First-principles data

We ran optB88-vdW on a sheet of 1T-TiSe2 [P-3m1] (1 layer) and found that its density of states within about 0.2 eV of the Fermi energy is 0.235 states/eV per atom. We ran PW91 on the (11-20) NbTaN surface [P3m1] (6.2 Å thick) and found that its density of states within about 0.2 eV of the Fermi energy is 0.708 states/eV per atom. When a (11-20)-oriented surface of LuSi2 (lutetium disilicide) [P6/mmm] (8.2 Å thick) is calculated with PBEsol, the density of states within about 0.2 eV of the Fermi energy is 0.311 states/eV per atom. We ran PBE on the (100) D023 zirconium trialuminide surface [I4/mmm] (4.0 Å thick) and found that its density of states within about 0.2 eV of the Fermi energy is 0.636 states/eV per atom. We ran LDA on a sheet of PbTaPCl [P3m1] (2-layer) and found that its density of states within about 0.2 eV of the Fermi energy is 0.353 states/eV per atom. When AlWAs [I4mm] is calculated with optB88-vdW, the density of states within about 0.2 eV of the Fermi energy is 0.150 states/eV per atom and the ⟨v_F⟩ is 4.189 10⁵ m/s. When the (001) rock-salt scandium monocarbide surface [Fm-3m] (13.9 Å thick) is calculated with PBEsol, the density of states within about 0.2 eV of the Fermi energy is 0.754 states/eV per atom. We ran rev-vdW-DF2 on In2AsBi [P4mm] and found that its density of states within about 0.2 eV of the Fermi energy is 0.298 states/eV per atom and its ⟨v_F⟩ is 5.879 10⁵ m/s. When the (010) MoW2Ta2 surface [Cm] (9.0 Å thick) is calculated with r2SCAN, the density of states within about 0.2 eV of the Fermi energy is 0.726 states/eV per atom. We ran BLYP on CdLi [Fd-3m] and found that its density of states within about 0.2 eV of the Fermi energy is 0.312 states/eV per atom and its ⟨v_F⟩ is 10.55 10⁵ m/s. When Ta2Se [P4/nmm] is calculated with LDA+SOC, the density of states within about 0.2 eV of the Fermi energy is 0.619 states/eV per atom. We ran WC on the (110) CsCl-type FeCo surface (12.1 Å thick) and found that its density of states within about 0.2 eV of the Fermi energy is 0.631 states/eV per atom, its near-E_F spin polarization is -47.73 % and its max. atomic spin moment m_s is 2.905 μB. We ran r2SCAN on MoSi2-type Hf2Cu [I4/mmm] and found that its density of states within about 0.2 eV of the Fermi energy is 0.463 states/eV per atom and its ⟨v_F⟩ is 3.946 10⁵ m/s. We ran PBEsol on a (010)-oriented surface of Sb2Te3 (antimony telluride) [Immm] (9.4 Å thick) (remark: doubtful) and found that its density of states within about 0.2 eV of the Fermi energy is 0.458 states/eV per atom. We ran PBEsol on the (111) Rb2SbCl6 surface [Fm-3m] (5.8 Å thick) and found that its density of states within about 0.2 eV of the Fermi energy is 0.354 states/eV per atom. We ran PBE on the (110) AlNiRuTi surface [P4mm] (6.4 Å thick) and found that its density of states within about 0.2 eV of the Fermi energy is 0.479 states/eV per atom.